According to transition-state theory on rev-vdW-DF2//r2SCAN+rVV10, the reaction [C2H3O2]* + Ru(chd)(CO)3 → [C2H3O2]Ru(chd)(CO)2* + CO (Ru(chd)(CO)3 = tricarbonyl(1,3-cyclohexadiene)ruthenium) at a full inhibitor layer of acetic acid (bound by AcOH + OH* → C2H3O2* + H2O; 3.4 per nm²) on amorphous SiO2 with 4.1 OH per nm² (1.45 nm² cell, gas at 10 Pa) (remark: not checked against measurements; from a constrained structure, not a true saddle; one patch of a glass that a learned potential made; the slab has a lower form; with estimated vibrations) has a log₁₀ of the net reaction rate per surface site (s⁻¹) at 150 °C, side reactions ignored of -14.4, a log₁₀ of the net reaction rate per surface site (s⁻¹) at 250 °C, side reactions ignored of -11.7 and a log₁₀ of the net reaction rate per surface site (s⁻¹) at 350 °C, side reactions ignored of -9.9.
At the transition-state theory on r2SCAN+rVV10 level, the reaction [C6H6N]* + MoCl5 → Cl* + [C6H6N]MoCl4 at a full inhibitor layer of aniline (bound by aniline + OH* → C6H6N* + H2O; 4.2 per nm²) on amorphous HfO2 with 6.7 OH/nm² (1.19 nm² cell, gas at 10 Pa) (remark: not checked against measurements; from a constrained structure, not a true saddle; one patch of a glass that a learned potential made; the adsorbed precursor is ionized, so this holds only at about one per cell; the separated products may be too high; with estimated vibrations) shows a log₁₀ of the net reaction rate per surface site (s⁻¹) at 250 °C, side reactions ignored of -2.9, a log₁₀ of the net reaction rate per surface site (s⁻¹) at 400 °C, side reactions ignored of -2.6 and a log₁₀ of the net reaction rate per surface site (s⁻¹) at 550 °C, side reactions ignored of -2.5.
At the transition-state theory on ωB97M-V//r2SCAN+rVV10 level, the reaction [C5H7O2]* + Ru(dmpd)2 → dmpd* + [C5H7O2]Ru(dmpd) (Ru(dmpd)2 = bis(2,4-dimethylpentadienyl)ruthenium) at a full inhibitor layer of acetylacetone (enol) (bound by Hacac + NH2* → C5H7O2* + NH3; 3.4 per nm²) on a-Si3N4 slab terminated by NH2 (4.3 nm⁻²) and NH (4.3 nm⁻²) (1.16 nm² cell, gas at 10 Pa) (remark: not checked against measurements; from a constrained structure, not a true saddle; its edge-sharing tetrahedra may be unusually reactive; one patch of a glass that a learned potential made; the final products' energy is unknown; the slab has a lower form; with estimated vibrations) shows a log₁₀ of the net reaction rate per surface site (s⁻¹) at 150 °C, side reactions ignored of -87.6, a log₁₀ of the net reaction rate per surface site (s⁻¹) at 250 °C, side reactions ignored of -71.3 and a log₁₀ of the net reaction rate per surface site (s⁻¹) at 350 °C, side reactions ignored of -60.2.
At the transition-state theory on rev-vdW-DF2//r2SCAN+rVV10 level, the reaction imidazole → C3H3N2* + H* (by C-H scission, with the H going to the surface's N) on pristine TiN(100) (1.16 nm² cell, gas at 10 Pa) (remark: this method missed its lab check on sticking probabilities; its electronic state is in doubt; the product can fall back, so it assumes a further step that takes 1 s; with estimated vibrations) shows a log₁₀ of the net reaction rate per surface site (s⁻¹) at 150 °C, side reactions ignored of -10.2, a log₁₀ of the net reaction rate per surface site (s⁻¹) at 250 °C, side reactions ignored of -10.7, a log₁₀ of the net reaction rate per surface site (s⁻¹) at 350 °C, side reactions ignored of -11.1 and a log₁₀ of the net reaction rate per surface site (s⁻¹) at 450 °C, side reactions ignored of -11.3.
At the transition-state theory on rev-vdW-DF2//r2SCAN+rVV10 level, the reaction MoCl5 → MoCl4* + Cl* at a full inhibitor layer of trimethoxy(propyl)silane (bound by Si(nPr)(OMe)3 + H* → SiC5H13O2* + CH4O; 2.3 per nm²) on hydroxylated ZrO2(-111) in the monoclinic phase, with 4.5 bridging OH/nm² (1.33 nm² cell, gas at 10 Pa) (remark: not checked against measurements; a higher saddle may lie on the way; a surface atom is drawn up, over an unknown barrier; from a constrained structure, not a true saddle; other bonds change too; with estimated vibrations) shows a log₁₀ of the net reaction rate per surface site (s⁻¹) at 250 °C, side reactions ignored of -26.3, a log₁₀ of the net reaction rate per surface site (s⁻¹) at 400 °C, side reactions ignored of -20.6 and a log₁₀ of the net reaction rate per surface site (s⁻¹) at 550 °C, side reactions ignored of -16.9.
At the transition-state theory on r2SCAN+rVV10 level, the reaction HfCl4 → HfCl3* + Cl* on amorphous Al2O3 slab terminated by 7.2 F per nm² (1.11 nm² cell, gas at 10 Pa) (remark: this method missed its lab check on sticking probabilities; an unconfirmed saddle; includes a rearrangement of the surface; one patch of a glass that a learned potential made; the product can fall back, so it assumes a further step that takes 1 s; the slab has a lower form; with estimated vibrations) shows a log₁₀ of the net reaction rate per surface site (s⁻¹) at 150 °C, side reactions ignored of 3.7, a log₁₀ of the net reaction rate per surface site (s⁻¹) at 250 °C, side reactions ignored of 2.9, a log₁₀ of the net reaction rate per surface site (s⁻¹) at 350 °C, side reactions ignored of 0.7 and a log₁₀ of the net reaction rate per surface site (s⁻¹) at 450 °C, side reactions ignored of -1.4.
At the transition-state theory on optB88-vdW//r2SCAN+rVV10 level, the reaction Ru(tmm)(CO)3 → Ru(tmm)(CO)2* + CO* (Ru(tmm)(CO)3 = tricarbonyl(trimethylenemethane)ruthenium) at a full inhibitor layer of N,N-dimethylaniline (bound by PhNMe2 → C8H10N* + ½ H2; 1.9 per nm²) on clean Ru(0001) (1.57 nm² cell, gas at 10 Pa) (remark: not checked against measurements; from a constrained structure, not a true saddle; the inhibitors move aside, over an unknown barrier; the top may be a constrained point on the way into the layer; with estimated vibrations) shows a log₁₀ of the net reaction rate per surface site (s⁻¹) at 150 °C, side reactions ignored of -10.3, a log₁₀ of the net reaction rate per surface site (s⁻¹) at 250 °C, side reactions ignored of -8.6 and a log₁₀ of the net reaction rate per surface site (s⁻¹) at 350 °C, side reactions ignored of -7.4.
At the transition-state theory on rev-vdW-DF2//r2SCAN+rVV10 level, the reaction MoCp2H2 → C10H11Mo* + H* (by C-H scission; MoCp2H2 = bis(cyclopentadienyl)dihydridomolybdenum) at a full inhibitor layer of (dimethylamino)trimethylsilane (bound by SiMe3(NMe2) → SiC5H14N* + ½ H2; 2.0 per nm²) on clean Mo(110) (1.54 nm² cell, gas at 10 Pa) (remark: not checked against measurements; from a constrained structure, not a true saddle; the inhibitors move aside, over an unknown barrier; the top may be a constrained point on the way into the layer; with estimated vibrations) shows a log₁₀ of the net reaction rate per surface site (s⁻¹) at 150 °C, side reactions ignored of -3.6, a log₁₀ of the net reaction rate per surface site (s⁻¹) at 250 °C, side reactions ignored of -3.2 and a log₁₀ of the net reaction rate per surface site (s⁻¹) at 350 °C, side reactions ignored of -2.8.
At the transition-state theory on r2SCAN+rVV10 level, the reaction HfCp(NMe2)3 → Hf(C5H5)(NMe2)2* + NMe2* (HfCp(NMe2)3 = (cyclopentadienyl)tris(dimethylamido)hafnium) at a full inhibitor layer of ethanol (bound by EtOH → C2H5O* + ½ H2; 4.7 per nm²) on clean Cu(111) (1.48 nm² cell, gas at 10 Pa) (remark: not checked against measurements; a surface atom is drawn up, over an unknown barrier; an unconfirmed saddle; includes a rearrangement of the surface; the inhibitors move aside, over an unknown barrier; the product can fall back, so it assumes a further step that takes 1 s; with estimated vibrations) shows a log₁₀ of the net reaction rate per surface site (s⁻¹) at 150 °C, side reactions ignored of -22.6, a log₁₀ of the net reaction rate per surface site (s⁻¹) at 250 °C, side reactions ignored of -21.6 and a log₁₀ of the net reaction rate per surface site (s⁻¹) at 350 °C, side reactions ignored of -20.8.
According to transition-state theory on r2SCAN+rVV10, the reaction [S]* + HfCp(NMe2)3 → NMe2* + [S]Hf(C5H5)(NMe2)2* (HfCp(NMe2)3 = (cyclopentadienyl)tris(dimethylamido)hafnium) at a full inhibitor layer of butanethiol (bound by BuSH → C4H9* + S* + ½ H2; 2.7 per nm²) on clean W(110) (1.48 nm² cell, gas at 10 Pa) (remark: not checked against measurements; from a constrained structure, not a true saddle; the product can fall back, so it assumes a further step that takes 1 s; with estimated vibrations) has a log₁₀ of the net reaction rate per surface site (s⁻¹) at 150 °C, side reactions ignored of -26.7, a log₁₀ of the net reaction rate per surface site (s⁻¹) at 250 °C, side reactions ignored of -25.5 and a log₁₀ of the net reaction rate per surface site (s⁻¹) at 350 °C, side reactions ignored of -24.6.
According to transition-state theory on HSE06-D3(BJ)//r2SCAN+rVV10, the reaction Si-H* + MoOF4 → Si-F* + MoHOF3 on H-passivated Si(100)-2×1 with each dimer atom bonded to one H (1.18 nm² cell, gas at 10 Pa) (remark: r2SCAN+rVV10 missed its lab check on sticking probabilities; an electron probably moves on adsorption) has a log₁₀ of the net reaction rate per surface site (s⁻¹) at 150 °C, side reactions ignored of -6.4, a log₁₀ of the net reaction rate per surface site (s⁻¹) at 250 °C, side reactions ignored of -5.2, a log₁₀ of the net reaction rate per surface site (s⁻¹) at 350 °C, side reactions ignored of -4.3 and a log₁₀ of the net reaction rate per surface site (s⁻¹) at 450 °C, side reactions ignored of -3.6.
At the transition-state theory on optB88-vdW//r2SCAN+rVV10 level, the reaction N-H* + Ru(tmm)(CO)3 → N-Ru(CO)3(tmm·H)* (with one of the surface's NH2 pulled off it and onto the Ru in the product's settled form, so that the unit has no bond to the surface; Ru(tmm)(CO)3 = tricarbonyl(trimethylenemethane)ruthenium) on AlN(0001) with 3/4 ML NH2 and 1/4 ML NH3 on the top-layer Al atoms (1.00 nm² cell, gas at 10 Pa) (remark: r2SCAN+rVV10 missed its lab check on sticking probabilities; a lower path may exist; a product has no bond to the surface, and might desorb; other bonds change too; the polar slab has an unscreened field; the product can fall back, so it assumes a further step that takes 1 s; with estimated vibrations) shows a log₁₀ of the net reaction rate per surface site (s⁻¹) at 150 °C, side reactions ignored of -26.8, a log₁₀ of the net reaction rate per surface site (s⁻¹) at 250 °C, side reactions ignored of -24.1, a log₁₀ of the net reaction rate per surface site (s⁻¹) at 350 °C, side reactions ignored of -22.3 and a log₁₀ of the net reaction rate per surface site (s⁻¹) at 450 °C, side reactions ignored of -20.9.